Simulation summary

r²SCAN+rVV10 predicts that InHgTlF2 (P2_1/m) has a nearest neighbours (In–F) of 2.23 Å, a nearest neighbours (Tl–F) of 2.59 Å and a nearest neighbours (Hg–In) of 3.17 Å.
r2SCAN predicts that Au8Mg (I4/mmm) has a nearest neighbours (Au–Au) of 2.85 Å and a nearest neighbours (Mg–Au) of 2.88 Å.
r2SCAN predicts that Al9Mn3Si (P6_3/mmc) has a nearest neighbours (Mn–Al) of 2.44 Å and a nearest neighbours (Mn–Si) of 2.44 Å.
r2SCAN gives SrTi2Pt2 (I4/mmm) a nearest neighbours (Ti–Pt) of 2.57 Å and a nearest neighbours (Sr–Pt) of 3.42 Å.
r²SCAN+rVV10 predicts that HgB2C8N8 (P-3m1) has a nearest neighbours (C–N) of 1.15 Å, a nearest neighbours (B–C) of 1.58 Å and a nearest neighbours (Hg–N) of 2.36 Å.
r2SCAN gives Pm6IO12 (R-3) a nearest neighbours (I–O) of 2.03 Å and a nearest neighbours (Pm–O) of 2.29 Å.
r2SCAN gives Co5Si (Pmmn) a nearest neighbours (Co–Co) of 2.45 Å and a nearest neighbours (Co–Si) of 2.46 Å.
r2SCAN gives AuCa2Ge3 (Fddd) a nearest neighbours (Ge–Ge) of 2.43 Å, a nearest neighbours (Au–Ge) of 2.47 Å and a nearest neighbours (Ca–Ge) of 3.19 Å.
r2SCAN gives Sn3ZnAg4Sr2 (P-4m2) a nearest neighbours (Ag–Sn) of 2.71 Å, a nearest neighbours (Ag–Zn) of 2.73 Å and a nearest neighbours (Sr–Sn) of 3.51 Å.
r2SCAN gives Ta3V3Ir2 (R32) a nearest neighbours (Ta–V) of 2.48 Å and a nearest neighbours (V–Ir) of 2.75 Å.
r2SCAN predicts that Ni6Y12P (Im-3) has a nearest neighbours (Ni–Ni) of 2.40 Å, a nearest neighbours (Y–Ni) of 2.62 Å and a nearest neighbours (Y–P) of 3.44 Å.
r2SCAN predicts that Ti2La3O4N3 (I-4m2) has a nearest neighbours (Ti–N) of 1.92 Å, a nearest neighbours (Ti–O) of 1.98 Å, a nearest neighbours (La–O) of 2.36 Å and a nearest neighbours (La–N) of 2.60 Å.